Simulation summary

1. CoMnS3 (P21/m), (010) surface, 11.4 Å film: PBEsol (remark: doubtful) net moment 0.28 μB per atom
2. Ni3Cu (11-20) surface (R-3m, #166), film 7.4 angstroms in thickness: WC net moment 0.46 μB per atom
3. FeCo4Ni8 (001) surface (C2/m, #12), film 10.1 angstroms in thickness: PBEsol net moment 1.16 μB per atom
4. RbCrSe2 (R-3m, #166): HISS net moment 0.75 μB per atom